Simulation summary

We ran r²SCAN on a low-temperature argyrodite Cu8GeS6(100) slab (remark: perhaps lowered by a distortion) and found that its surface energy is 0.34 J/m2.
We ran r²SCAN on Cu9Al3Ge (P-43m, no. 215) and found that its density is 7.42 g/cm³, its energy above competing phases is 40 meV/atom, its cohesive energy is 3.97 eV/atom and its states at Fermi level is 0.18 per eV per atom.
We ran r²SCAN on Mg2MnTi3O8 (R-3m) and found that its shear modulus is 66 GPa and its Young's modulus is 174 GPa.
We ran r²SCAN+rVV10 on Al4GeSiTe2 (P3m1, no. 156) and found that its net magnetic moment is 0.00 μB/atom.
When Th3Sb4 (I-43d, no. 220) (temperature: 600, bands: hse06, carriers: electrons, doping: 19) is calculated with strained cells' levels (r²SCAN, without spin-orbit coupling), the electrons' deformation potential is 3.1 eV.
We ran HSE on PtGaIrSiS2 (P21, no. 4) (wavelength: 248) and found that its refractive index at 248 nm on HSE06's bands is 3.13 and its birefringence at 248 nm on HSE06's bands is 0.856.
When the (100) surface of MgGa2GeSb4 (I-4) is calculated with r²SCAN, the ionization energy is 4.69 eV.
When MnPt5 (Cmmm, no. 65) is calculated with r²SCAN (remark: the magnetic order is undecided), the net magnetic moment is 0.87 μB/atom.
When Ho2NiGe6 (Amm2, no. 38) is calculated with r²SCAN, the density is 8.08 g/cm³, the energy above competing phases is 20 meV/atom and the states at Fermi level is 0.21 per eV per atom.
We ran r²SCAN on Rb2GaAlSn4 (Cc, no. 9) and found that its bulk modulus is 36 GPa.
When Sc6IrO12 (R-3, no. 148) is calculated with r²SCAN (remark: without LO-TO splitting), the highest zone-center phonon frequency is 757 cm-1.
We ran at 0 K, r²SCAN on Mg3Al3N5 (R3m) and found that its largest clamped Pockels coefficient r is 1.11 pm/V, its largest clamped n³r over the permittivity along the field is 0.91 pm/V and its clamped n³r in the best direction is 11.5 pm/V.